Computed values

## amorphous 1:1:4 indium-gallium-zinc oxide, O atom (bonded to 2 Ga and 1 Zn; 3.56 Å from the defect) at interstitial H (charge -1; as a hydroxyl; nearest metals Ga at 2.5 Å, Zn at 2.6 Å, Zn at 2.6 Å, In at 2.6 Å and Zn at 2.7 Å)
r²SCAN results
remark: such values missed their lab check; a learned potential made the glass; it may ionize in a larger cell; metals trap two of the electrons, and in HSE06 such forms are almost never as stable as charge +1
electric quadrupole coupling constant C_Q of the O-17 nucleus: 5.47 MHz
asymmetry η_Q of the quadrupole coupling tensor: 0.42

## low-density a-InGaZnO4 model with ρ = 5.24 g·cm⁻³, O atom (bonded to 2 In and 1 Zn; 2.92 Å from the defect) at interstitial H (charge -1; as a hydroxyl; nearest metals Zn at 2.5 Å, In at 2.7 Å, In at 2.9 Å, Zn at 3.0 Å and In at 3.4 Å)
HSE06 on r²SCAN geometries results
remark: such values missed their lab check; a learned potential made the glass; the structure isn't a minimum in HSE06; it may ionize in a larger cell; metals trap two of the electrons, and in HSE06 such forms are almost never as stable as charge +1
electric quadrupole coupling constant C_Q of the O-17 nucleus: 5.12 MHz

## amorphous In-Ga-Zn oxide (In:Ga:Zn = 2:1:2), O atom (bonded to 3 In; 3.43 Å from the defect) at an O vacancy (charge 0; the missing O was bonded to 1 In, 1 Ga and 1 Zn; nearest metals Ga at 1.5 Å, Zn at 1.6 Å, In at 2.2 Å, Zn at 3.3 Å and Zn at 3.4 Å)
LAK on r²SCAN geometries results
remark: such values missed their lab check; a learned potential made the glass
electric quadrupole coupling constant C_Q of the O-17 nucleus: 2.23 MHz

## non-crystalline Ga-Zn oxide of metal composition Ga:Zn = 1:2, O atom (of a hydroxyl; neighbours Zn at 2.02 Å (which has 4 O), Zn at 2.05 Å (5 O); H at 0.971 Å; 0.97 Å from the defect) at an O vacancy holding two H (charge +2; as one H on metal and a hydroxyl; the missing O was bonded to 1 Ga and 3 Zn; nearest metals Ga at 1.9 Å, Zn at 1.9 Å, Zn at 2.1 Å, Zn at 2.8 Å and Zn at 3.3 Å)
r²SCAN results
remark: such values missed their lab check; a learned potential made the glass
electric quadrupole coupling constant C_Q of the O-17 nucleus: -6.32 MHz
asymmetry η_Q of the quadrupole coupling tensor: 0.22

## amorphous 10:1:1 indium-gallium-zinc oxide, O atom (bonded to 3 In and 1 Ga at 1.89 to 2.22 Å), non-defective cell, melt-quench realization 1
LAK on r²SCAN geometries results
remark: such values missed their lab check; a learned potential made the glass
electric quadrupole coupling constant C_Q of the O-17 nucleus: -1.74 MHz

## amorphous 2:2:1 indium-gallium-zinc oxide, O atom (bonded to 2 Ga and 1 Zn; 2.84 Å from the defect) at interstitial H (charge -1; as H on metal; nearest metals In at 1.9 Å, In at 2.0 Å, Ga at 2.6 Å, Ga at 3.1 Å and In at 3.1 Å)
HSE06 on r²SCAN geometries results
remark: such values missed their lab check; a learned potential made the glass; usually not the lowest form at this charge
electric quadrupole coupling constant C_Q of the O-17 nucleus: 5.41 MHz

## glassy In2O3, O atom (neighbours In at 2.01 Å (which has 6 O), In at 2.08 Å (5 O), In at 2.10 Å (5 O); 2.43 Å from the defect) at interstitial H (charge -1; as H on metal; nearest metals In at 1.8 Å, In at 1.9 Å, In at 3.2 Å, In at 3.3 Å and In at 3.4 Å)
r²SCAN results
remark: such values missed their lab check; a learned potential made the glass; usually not the lowest form at this charge; includes a lasting rearrangement of the glass
electric quadrupole coupling constant C_Q of the O-17 nucleus: 4.20 MHz
asymmetry η_Q of the quadrupole coupling tensor: 0.17

## amorphous 3:1:2 indium-gallium-zinc oxide, O atom (bonded to 2 In, 1 Ga and 1 Zn at 1.88 to 2.39 Å), non-defective cell, melt-quench realization 5
HSE06 on r²SCAN geometries results
remark: such values missed their lab check; a learned potential made the glass
electric quadrupole coupling constant C_Q of the O-17 nucleus: 3.73 MHz